Calculated properties

Pt(110) (Fm-3m)/SiGe(110) (F-43m) stack / r2SCAN+rVV10 / shortest distance across: 2.29 Å / interface dipole: 0.269 eV
CoSn(10-10) (P6/mmm)/CuS(0001) (P6_3/mmc) stack / r2SCAN+rVV10 / shortest distance across: 2.08 Å
MoTe2(001) (P2_1/m)/Ba2TiO4(010) (P2_1/c) stack / r2SCAN+rVV10 / shortest distance across: 2.90 Å / interface dipole: 0.586 eV
Fm-3m Au(111) on Pnma GdAlO3(110) / r2SCAN+rVV10 / shortest distance across: 2.36 Å / interface dipole: 1.13 eV
Fm-3m Ag(110) on I4/mcm RbN3(100), fit 3 / r2SCAN+rVV10 / shortest distance across: 2.50 Å / interface dipole: 1.25 eV
WSi2(110) (I4/mmm)/ZnSe(110) (F-43m) stack / r2SCAN+rVV10 / shortest distance across: 2.47 Å / interface dipole: -0.500 eV
Al(100) (Fm-3m)/SrO(100) (Fm-3m) stack / r2SCAN+rVV10 / shortest distance across: 1.80 Å / interface dipole: 2.91 eV
TiN(100) (Fm-3m)/CrSi2(10-10) (P6_222) stack / r2SCAN+rVV10 / shortest distance across: 1.90 Å
RbNdS2(0001) (R-3m)/C(111) (Fd-3m) stack / r2SCAN+rVV10 / shortest distance across: 3.05 Å
Fm-3m Ni(100) on I-42m Zr3GeO8(001) / r2SCAN+rVV10 / shortest distance across: 1.96 Å / interface dipole: 0.633 eV
P63/mmc TaS2(0001) on P4/nbm BaAl2Te4(100) / r2SCAN+rVV10 / shortest distance across: 3.43 Å / interface dipole: 0.608 eV
Pt(110) (Fm-3m)/Sc2Te3(001) (Fddd) stack / r2SCAN+rVV10 / shortest distance across: 2.54 Å / interface dipole: 0.774 eV
Fm-3m Al(100) on Pnma Sb2S3(100) / r2SCAN+rVV10 / shortest distance across: 2.27 Å / interface dipole: -0.0933 eV
Amm2 BaTiO3(100) on Fd-3m Si(100) / r2SCAN+rVV10 / shortest distance across: 1.68 Å
TiAl3(101) (I4/mmm)/NbO2(101) (I4_1/a) stack / r2SCAN+rVV10 / shortest distance across: 1.77 Å / interface dipole: 0.889 eV
Zr2InN(0001) (P6_3/mmc)/LaNi2(111) (Fd-3m) stack / r2SCAN+rVV10 / shortest distance across: 2.65 Å / contact potential: 1.27 eV